First-principles data

CaNiLiGa (R3m, no. 160) by r²SCAN => D(E) averaged from about 0.2 eV below to about 0.2 eV above EF 0.595 states/eV per atom
HfAu2Zn (P4/mmm) by HISS => calculated VBM–CBM gap 0.0 eV
In4PN2Sb (Pm, no. 6) by mBEEF => D(E) averaged from about 0.4 eV below to about 0.4 eV above EF 0.147 states/eV per atom
VNbN2 (Pmm2, no. 25) by GGA-PBEsol => ΔEf -1.3 eV atom⁻¹